Simulation summary

With WC, we obtain for ordered W0.25Mo0.75S2 (space group P-6m2, hexagonal) a calculated bandgap energy of 0.73 eV.

Calculations on InCoNi2Sb (space group P3m1, trigonal) with PBEsol yield a formation enthalpy of -0.06 eV per atom.